Q: What does GGA-PBEsol give for Ba₅Pt₂Sn (space group I4/mcm)?
A: The mean atomic volume is 35.0 Å^3/atom.

Q: What does r²SCAN+D3(BJ) give for TiVPtS₆ (space group Cm) (-2% biaxial strain in the (010) plane)?
A: The mean atomic volume is 18.0 Å^3/atom.

Task: estimate the LDA result for ScPt₆Ag (space group P4/mmm).
Answer: mean atomic volume 15.0 Å^3/atom

Task: estimate the WC result for YNiAu₄ (space group F4̄3m).
Answer: mean atomic volume 18.4 Å^3/atom

Task: estimate the WC result for TiOsFeAl (space group F4̄3m).
Answer: mean atomic volume 13.2 Å^3/atom

Q: What does rev-vdW-DF2 give for ZrGe₂S₃Se₃ (space group Cm)?
A: The mean atomic volume is 22.6 Å^3/atom.

Q: What does vdW-DF-C09 give for CdHfN₂ (space group P3m1)?
A: The mean atomic volume is 13.6 Å^3/atom.

Q: What does GGA-PBEsol give for KNaTlPO4 (space group I-4)?
A: The mean atomic volume is 15.7 Å^3/atom.

Q: What does r²SCAN+SOC give for cubic cesium hafnium bromide?
A: The mean atomic volume is 36.7 Å^3/atom.

Task: estimate the r²SCAN result for Ga₄AlAs₅ (space group I4̄) (+1.5% biaxial strain in the (001) plane).
Answer: mean atomic volume 23.2 Å^3/atom

Q: What does PBEsol+D3 give for BaSrCa₂Bi₂O (space group I4mm)?
A: The mean atomic volume is 28.6 Å^3/atom.

Task: estimate the GGA-PBEsol result for HfTiAu₈Zn₆ (space group Cmmm) (+2.4% uniaxial strain along [100]).
Answer: mean atomic volume 16.0 Å^3/atom